DFT results

Calculations on cubic NiFeCr4S8 (F-43m, cubic) with r2SCAN meta-GGA yield a R(450 nm) of 31 %, a R(550 nm) of 30 %, a R(633 nm) of 34 % and a R(650 nm) of 34 %.
With r2SCAN meta-GGA, we obtain for Ca3Ni4In7 (C2/m) a R(450 nm) of 55 %, a R(550 nm) of 61 %, a R(633 nm) of 63 % and a R(650 nm) of 63 %.
Calculations on LaMgPtZn2 (Imm2) with r2SCAN meta-GGA yield a R(450 nm) of 51 %, a R(550 nm) of 60 %, a R(633 nm) of 63 % and a R(650 nm) of 65 %.
With r2SCAN meta-GGA, we obtain for monoclinic BaIn11Ga (C2/m, monoclinic) a R(450 nm) of 83 %, a R(550 nm) of 82 %, a R(633 nm) of 83 % and a R(650 nm) of 83 %.